Computed values

Within DD-r2SCAN, S on O's site next to a vacancy of O in monoclinic HfO2 (P21/c) (on the O site with 3 Hf neighbours at a mean 2.08 Å and the O site with 3 Hf neighbours at a mean 2.08 Å, net spin 0 μB at charge +2 and 1 μB at charge +1, in a metastable form at charge +1) (remark: it has rearranged away from the named sites) is found to have a double donor level (2+/+) above Ev of 4.81 eV and a double donor level (2+/+) below Ec of 1.77 eV.